Simulation summary

- orthorhombic Ga₅Ge (No. 65): HSE06 hybrid DFT calculated bandgap 0.00 eV
- hexagonal HfZr₂ (No. 191), neutral Zr_Hf, periodic cell with 36 atoms: r2SCAN+SOC DOS within ~0.4 eV of E_F 0.828 states/eV per atom
- trigonal MgPbSnSe₃ (No. 156): HSEsol calculated minimum direct energy gap 0.584 eV
- ZrMoSe4 (Cm), sheet, 2 layers: r2SCAN+D3(BJ) (remark: doubtful) electron affinity 5.71 eV
- 2H-MoS₂ (No. 194), Ge_Mo, substituted fraction x = 1/8: rVV10 substitution energy 4.82 eV
- monoclinic YZr₂Zn₉ (No. 12), Sc_Zr, substituted fraction x = 1/6: BLYP DOS within ~0.4 eV of E_F 0.673 states/eV per atom
- monoclinic Co₃AlSi₅ (No. 15): HSEsol calculated bandgap 0.00 eV
- Hf3NbTi2C6 (C2/m), neutral Ti vacancy, 24-atom cell, from the pure elements: r2SCAN meta-GGA E_f 9.00 eV
- monoclinic Hf₄S₂Se₅Te (No. 6): BEEF-vdW calculated E_LUMO − E_HOMO 0.000 eV
- hexagonal NbPdSi (No. 189): DFT (PBEsol) (remark: without LO-TO splitting) ω_max(Γ) 377 cm-1
- monoclinic Pt₃Sn₄ (No. 12), (1 1 0) face, 8.0 Å thin film: DFT-LDA DOS within ~0.2 eV of E_F 0.527 states/eV per atom
- SrCu3Si2 (P63/mmc): optPBE-vdW calculated bandgap 0.00 eV
- monoclinic Fe₃S₄ (No. 12): HSE06 hybrid DFT calculated bandgap 0.00 eV
- thortveitite-type Co₂P₂O₇, Zn_Co, substituted fraction x = 1/6: DFT (PBEsol) substitution energy -2.09 eV
- tetragonal Mn₂ZrGe₂ (No. 139), (1 0 0) face, 3.8 Å thin film: DFT-LDA work function Φ 4.38 eV
- tetragonal Ta₅NbRh₂ (No. 115), neutral V_Ta (site 2 of 2), periodic cell with 32 atoms: r2SCAN meta-GGA DOS within ~0.4 eV of E_F 0.693 states/eV per atom